Compound, Space group, Case, Method, Remark, Result
o-hafnium dioxide, Pca2_1, "Y_Hf–Sr_Hf pair, defect charge 0, electron spin 1/2, point symmetry ~C1", DD-PBE0 on HSE06 geometries, "a lower, rearranged state exists; the electron may be partly the host's own", total net spin on hafnium atoms -0.03 electrons; total net spin on oxygen atoms 1.03 electrons; total net spin on strontium atoms 0.00 electrons; total net spin on yttrium atoms 0.00 electrons
HfZrO4, Pc, "Mg on Hf's site next to N on O's site, polar orthorhombic phase, Hf and Zr in alternate (001) planes, charge +2, spin 1/2, on the O site with 2 Hf and 1 Zr at a mean 2.11 Å, about C1 symmetry", DD-PBE0 on HSE06 geometries, -, total net spin on hafnium atoms 0.01 electrons; total net spin on magnesium atoms 0.00 electrons; total net spin on nitrogen atoms 0.59 electrons; total net spin on oxygen atoms 0.38 electrons; total net spin on zirconium atoms 0.02 electrons